Calculated properties

According to transition-state theory on rev-vdW-DF2//r²SCAN+rVV10, the reaction O-H* + WCl5 → O-WCl4* + HCl at a full inhibitor layer of acetic acid (bound by AcOH + OH* → C2H3O2* + H2O; 3.4 per nm²) on a-SiO2 slab with 4.1 surface OH per nm² (in-plane cell area 1.45 nm², pressure of the gas 10 Pa) (remark: not checked against measurements; one patch of a glass that a learned potential made; the slab has a lower form; with estimated vibrations) has a log10 of the site-normalized net reaction rate in s⁻¹ at 250 °C, with competing channels neglected of -15.4, a log10 of the site-normalized net reaction rate in s⁻¹ at 400 °C, with competing channels neglected of -12.0 and a log10 of the site-normalized net reaction rate in s⁻¹ at 550 °C, with competing channels neglected of -9.9.

At the ωB97X-D3(BJ) level, gaseous TaF3Cl2 (name: dichlorotrifluorotantalum) shows a F-Ta-F bond angle (min.) of 88 deg and a widest angle at tantalum between two Ta–F bonds of 175 deg.

At the HSE06 level, a Cu substitutional on Si in sinoite (disilicon dinitride oxide) (charge -2, spin 1/2, about C1 symmetry, nucleus: Cu with 1 O at 1.85 Å and 3 N at 1.89 to 2.02 Å, part of the defect and with the most spin) (remark: transition-metal guests' couplings missed their lab check; much of the isotropic part may be the PAW potential's error; the orbital term is left out, and may be large) shows a copper-63 isotropic hyperfine parameter of -142 MHz.

According to optB88-vdW//rev-vdW-DF2, the reaction HCOOH* → COOH* + H* on Ir(111) precovered with 11.6 F per nm² (1.03 nm² cell) (remark: the same calculation in rev-vdW-DF2 missed its lab check on clean surfaces' barriers) has an E_a from the adsorbed reactant of 0.90 eV, an E_a,rev (from separately adsorbed products) of 1.08 eV and a difference in gas-referenced transition-state energy between the covered and clean surfaces (covered − clean) of -0.84 eV.